formula & case & functional & remark & Ru 3d5/2 core-level shift with respect to the substrate line [eV] \\
\hline
bare RuAl(110) & surface Ru atom (bonded to H, 6 Al and 4 Ru; 0.1 Å above the adsorbate-free surface's top heavy atom; one of 2 alike) beside intact adsorbed GaEt3, coverage 1.00 per nm² & RPBE ΔSCF on r2SCAN+rVV10 geometries & its lab check passed, but had no case like this; partly dissociated, with a bond stretched by over 18%; at best metastable, as a reacted form is lower & -0.11 \\